Calculated properties

GaF3(01-12) surface at its five-coordinated site, reaction Ga(NH2)2* + F* + NH3(g) → Ga(NH2)3* + HF(g) at a top Ga atom (originally bonded to 5 F), periodic surface cell, 2.01 nm² in area; ωB97M-V//r2SCAN+rVV10 (remark: not checked against measurements; a state may be metastable); ligand-uptake reaction energy: 0.17 eV